First-principles data

Within r²SCAN+rVV10, SrAg2SnSe4 (strontium silver tin selenide) [#23] is found to have a Vzz(Ag) of -12.4 ×10²¹ V/m², an EFG asymmetry (Ag) of 0.71, a Vzz(Sr) of -1.89 ×10²¹ V/m², an EFG asymmetry (Sr) of 0.08, a Sr NQCC (absolute value) of 13.9 MHz and a highest ν_NQR(Sr) of 2.32 MHz.
Within r²SCAN+rVV10, BHSe [#12] is found to have a Vzz(B) of -2.01 ×10²¹ V/m², an EFG asymmetry (B) of 0.17, a B NQCC (absolute value) of 1.97 MHz, a highest ν_NQR(B) of 0.991 MHz, a Vzz(H) of 1.98 ×10²¹ V/m² and an EFG asymmetry (H) of 0.02.
Within DFT-r2SCAN, intermetallic La4Ag2InAl [#166] is found to have a Vzz(Al) of -0.05 ×10²¹ V/m², an EFG asymmetry (Al) of 0.00, an Al NQCC (absolute value) of 0.163 MHz and a highest ν_NQR(Al) of 0.049 MHz.
Within r²SCAN+rVV10, AgXeF9 [#87] is found to have a Vzz(Ag) of -21.7 ×10²¹ V/m², an EFG asymmetry (Ag) of 0.13, a Vzz(Xe) of -50.4 ×10²¹ V/m², an EFG asymmetry (Xe) of 0.00, a Xe NQCC (absolute value) of 139 MHz and a highest ν_NQR(Xe) of 69.4 MHz.